{"compound": "the reaction Ru(cymene)(chd)* → Ru(cyclo[C(C(CH3)2)CHCHC(CH3)CHCH])(chd)* + H* on Ru(0001) precovered with 5.0 H per nm²", "system": "1.59 nm² cell, chd: 1,3-cyclohexadiene, cymene: p-cymene", "method": "harmonic transition-state theory on rev-vdW-DF2", "remark": "this method missed its lab check on clean surfaces' barriers; the search may have missed a lower arrangement of the layer; may be too fast, as any rise to the separated fragments isn't counted", "log10 of the forward rate coefficient in s⁻¹ at 200 °C": 10.9, "log10 of the forward rate coefficient in s⁻¹ at 300 °C": 11.3, "log10 of the forward rate coefficient in s⁻¹ at 400 °C": 11.6}
{"compound": "acac* + NH3* → Hacac* + NH2* on Mo(111)", "system": "Hacac: acetylacetone (enol), acac: acetylacetonate", "method": "harmonic transition-state theory on rev-vdW-DF2", "remark": "this method missed its lab check on barriers", "common logarithm of the rate constant of the forward reaction in s⁻¹ per site, at 200 °C and unit coverages": 1.3, "common logarithm of the rate constant of the forward reaction in s⁻¹ per site, at 300 °C and unit coverages": 3.1, "common logarithm of the rate constant of the forward reaction in s⁻¹ per site, at 400 °C and unit coverages": 4.4, "log10 k_b (s⁻¹ per site, unit coverages) at 300 °C": 7.3}
{"compound": "Si2H6(ads) → SiH3SiH2(ads) + H(ads) on Rh(111) at a Si precoverage of 9.9 nm⁻²", "system": "1.01 nm² of surface per periodic cell", "method": "harmonic transition-state theory on RPBE//rev-vdW-DF2", "remark": "the reactant is unbound in this method, so this means little", "log10 of the forward rate coefficient in s⁻¹ at 200 °C": 9.8, "log10 of the forward rate coefficient in s⁻¹ at 300 °C": 10.1, "log10 of the forward rate coefficient in s⁻¹ at 400 °C": 10.3}
{"compound": "bond scission of adsorbed HCN that gives CN* and H* on iridium (211)", "method": "harmonic transition-state theory on rev-vdW-DF2", "remark": "this method missed its lab check on barriers", "log10 of the forward rate coefficient in s⁻¹ at 200 °C": 8.1, "log10 of the forward rate coefficient in s⁻¹ at 300 °C": 8.9, "log10 of the forward rate coefficient in s⁻¹ at 400 °C": 9.4, "log10 k_b (s⁻¹ per site, unit coverages) at 300 °C": 5.0, "log10 of the reactive sticking coefficient at 300 °C": 0.0}